First-principles data

At the the bands' velocities (r2SCAN, with PBEsol's spin-orbit correction) level, hexagonal Hf3Cu4Ge2 (No. 189) shows a r2SCAN plasma energy including any spin-orbit correction of 2.37 eV. At the the bands' velocities (r2SCAN, with PBEsol's spin-orbit correction) level, orthorhombic TaWB2 (No. 38) shows a r2SCAN plasma energy including any spin-orbit correction of 6.19 eV. At the the bands' velocities (r2SCAN, with PBEsol's spin-orbit correction) level, hexagonal Hf6NiSn2 (No. 189) shows a r2SCAN plasma energy including any spin-orbit correction of 4.05 eV. At the the bands' velocities (r2SCAN, with PBEsol's spin-orbit correction) level, hexagonal HfReSi (No. 189) shows a r2SCAN plasma energy including any spin-orbit correction of 2.25 eV.